At the PBE level, rutile hafnium oxide in No. 136 shows a mean electron mass of 0.75 electron masses.
According to MACE-MPA-0 (machine-learned potential), hexagonal NiMnGe in No. 194 (under uniaxial strain of +1.5% in the [1-100] direction) has a volume of 13.1 Å³ per atom.
At the PET-MAD-S 1.6 (machine-learned potential) level, ZnSc2SiO6 in I4/m shows a volume of 9.7 Å³ per atom.
According to GFN1-xTB (tight binding), Bi2Te3 in R-3m has a lowest optical phonon at the zone centre (negative if imaginary) of 46.07 cm⁻¹.
According to rev-vdW-DF2, Cu3GeO4 in No. 12 has a density of states within about 0.4 eV of the Fermi level of 0.403 states/eV per atom.
According to SevenNet-0 (machine-learned potential), CdCu2SiO4 in No. 164 has a lowest optical phonon at the zone centre (negative if imaginary) of -39.89 cm⁻¹.
At the PET-OMat-S (machine-learned potential) level, Ni2AuFe in No. 51 shows an energy of formation of 0.04 eV per atom.
At the PBEsol level, CrTi2Hf2C5 in No. 166 (+2% equibiaxial strain in (0001), other strain components zero) (remark: doubtful) shows a density of states within about 0.2 eV of the Fermi level of 0.305 states/eV per atom.